Simulation summary

beta′-molybdenum trioxide, at 1.5 GPa by r²SCAN => maximum distance from Mo to its first-shell neighbors 2.195 Å, volume strain ε_V -4.529 %